monoclinic palladium telluride (Pd₅Te) (C2/m), (010) surface plane, 4.0 Å thick layer / r2SCAN meta-GGA / work function: 4.59 eV
HP2-silicon disulfide, W dopant on a Si site (site 1 of 3), 1 of 12 replaced / DFT (PBEsol) / ΔE_sub: 2.51 eV
PtPdAgAl (P4mm), neutral Pd-on-Al antisite, 32-atom cell / r2SCAN meta-GGA / average DOS within approximately ±0.4 eV of the Fermi level: 0.269 states/eV per atom
orthorhombic intermetallic VCr₂Pt₈ (Immm), (001) surface plane, 17.3 Å thick layer / HSE06 hybrid DFT / average DOS within approximately ±0.2 eV of the Fermi level: 0.416 states/eV per atom / spin polarization near EF: 18.92 % / largest local spin magnetic moment μ_spin: 3.676 Bohr magnetons
tetragonal GaBAs₂ (I4̄2d), neutral native Ga interstitial, 64-atom simulation cell, with respect to the elemental phases / DFT-LDA (remark: doubtful: it includes the strain energy of another functional's geometry) / defect formation enthalpy ΔHf: 3.89 eV
monoclinic intermetallic Ni₃Cu₄ (C2/m), (001) surface plane, 10.4 Å thick layer / r²SCAN+rVV10 (remark: doubtful: it includes the strain energy of another functional's geometry) / surface energy per unit area: 2.41 J m⁻²
tetragonal platinum silver selenide (Pt₂AgSe₄) (I4₁/amd), N dopant on a Se site, 1 of 16 replaced / r2SCAN meta-GGA / average DOS within approximately ±0.4 eV of the Fermi level: 0.407 states/eV per atom
orthorhombic tantalum niobium germanide (TaNb₂Ge₆) (C222), Hf dopant on a Ta site, 1 of 4 replaced / r2SCAN meta-GGA / average DOS within approximately ±0.4 eV of the Fermi level: 0.314 states/eV per atom